First-principles data

Formula; Space group; System; Method; Result
Ni₂AuCu₈; -; (001) thin film, film thickness ~11 Å, plane indexed on the ordered lattice, Pt replacing the outermost Cu atoms; BLYP; density of states within about 0.2 eV of the Fermi energy 0.612 states/eV per atom
Mg₄Sc₃Ag; P4/mmm, No. 123; -; SevenNet-l3i5 (machine-learned potential); average volume per atom 21.9 Å³ per atom